| compound | symmetry | system | theory | result |
|---|---|---|---|---|
| Ag3Ir2Co5 | P3m1 | - | PBEsol+DMFT | largest long-lived d-shell local moment in the paramagnetic state 1.027 Bohr magnetons; maximum short-time (τ = 0) d-shell moment 1.681 Bohr magnetons; quasiparticle mass renormalization 2.346 |
| CoTi<sub>2</sub>S<sub>4</sub> | C2/m, No. 12 | at 2 GPa | PBEsol+DMFT | largest long-lived d-shell local moment in the paramagnetic state 0.803 Bohr magnetons; maximum short-time (τ = 0) d-shell moment 1.551 Bohr magnetons; quasiparticle mass renormalization 2.102 |
| FePd<sub>8</sub> | I4/mmm, No. 139 | - | PBEsol+DMFT | largest long-lived d-shell local moment in the paramagnetic state 3.117 Bohr magnetons; maximum short-time (τ = 0) d-shell moment 3.210 Bohr magnetons |
| Ni<sub>3</sub>In<sub>2</sub>Te<sub>2</sub> | C2/m, No. 12 | +1.5% biaxial strain in the (100) plane | PBEsol+DMFT | largest long-lived d-shell local moment in the paramagnetic state 0.067 Bohr magnetons; maximum short-time (τ = 0) d-shell moment 0.967 Bohr magnetons; quasiparticle mass renormalization 1.235 |
| Cr<sub>6</sub>CoRh | P-4m2, No. 115 | - | PBEsol+DMFT | largest long-lived d-shell local moment in the paramagnetic state 0.525 Bohr magnetons; maximum short-time (τ = 0) d-shell moment 2.085 Bohr magnetons; quasiparticle mass renormalization 1.487 |
| Fe3B | I-42m | - | PBEsol+DMFT | largest long-lived d-shell local moment in the paramagnetic state 0.969 Bohr magnetons; maximum short-time (τ = 0) d-shell moment 1.990 Bohr magnetons; quasiparticle mass renormalization 2.164 |
| Fe<sub>4</sub>Pt<sub>4</sub>Ni | I4/mmm, No. 139 | - | PBEsol+DMFT | largest long-lived d-shell local moment in the paramagnetic state 2.451 Bohr magnetons; maximum short-time (τ = 0) d-shell moment 2.738 Bohr magnetons |
| ScPdGa | P-6m2 | - | PBEsol+DMFT | largest long-lived d-shell local moment in the paramagnetic state 0.015 Bohr magnetons; maximum short-time (τ = 0) d-shell moment 0.750 Bohr magnetons; quasiparticle mass renormalization 1.008 |
| HfNbTe<sub>4</sub> | P-3m1, No. 164 | - | PBEsol+DMFT | largest long-lived d-shell local moment in the paramagnetic state 0.295 Bohr magnetons; maximum short-time (τ = 0) d-shell moment 1.795 Bohr magnetons; quasiparticle mass renormalization 1.155 |
| ZrTaReMoS8 | Pmm2 | - | PBEsol+DMFT | largest long-lived d-shell local moment in the paramagnetic state 0.145 Bohr magnetons; maximum short-time (τ = 0) d-shell moment 1.752 Bohr magnetons; quasiparticle mass renormalization 1.040 |
| Co<sub>2</sub>Pt<sub>3</sub>Ni<sub>2</sub> | I4mm, No. 107 | - | PBEsol+DMFT | largest long-lived d-shell local moment in the paramagnetic state 1.455 Bohr magnetons; maximum short-time (τ = 0) d-shell moment 1.843 Bohr magnetons; quasiparticle mass renormalization 2.915 |
| Zr<sub>2</sub>NiS<sub>4</sub> | Cm, No. 8 | -1.5% uniaxial strain along [010] | PBEsol+DMFT | largest long-lived d-shell local moment in the paramagnetic state 0.029 Bohr magnetons; maximum short-time (τ = 0) d-shell moment 1.007 Bohr magnetons |
| TiTaMoIr | F-43m, No. 216 | - | PBEsol+DMFT | largest long-lived d-shell local moment in the paramagnetic state 0.064 Bohr magnetons; maximum short-time (τ = 0) d-shell moment 1.667 Bohr magnetons; quasiparticle mass renormalization 1.058 |
| CoPdAu2Sn4 | C2/m | -2.4% biaxial strain in the (100) plane | PBEsol+DMFT | largest long-lived d-shell local moment in the paramagnetic state 0.305 Bohr magnetons; maximum short-time (τ = 0) d-shell moment 1.369 Bohr magnetons; quasiparticle mass renormalization 1.255 |
| Fe3Al | Fm-3m | +2% biaxial strain in the (111) plane, other dimensions held | PBEsol+DMFT | largest long-lived d-shell local moment in the paramagnetic state 2.262 Bohr magnetons; maximum short-time (τ = 0) d-shell moment 2.574 Bohr magnetons |
| Mn<sub>2</sub>Pt<sub>3</sub>Au<sub>3</sub> | Pmmm, No. 47 | - | PBEsol+DMFT | largest long-lived d-shell local moment in the paramagnetic state 4.064 Bohr magnetons; maximum short-time (τ = 0) d-shell moment 4.147 Bohr magnetons |